First-principles data

| Compound | Symmetry | System | Theory | Result |
|---|---|---|---|---|
| Ga₇PdLa₂(100) | P4mm, tetragonal | LaGa₄-terminated, with LaPdGa₃ beneath | r2SCAN | vacuum work function 3.94 eV |
| Ti₄C₃N(011̄2) | R3̄m, rhombohedral | terminated by a half layer of C, with 2 Ti beneath | r2SCAN | outward relaxation of surface C atoms relative to the slab center -0.08 Å |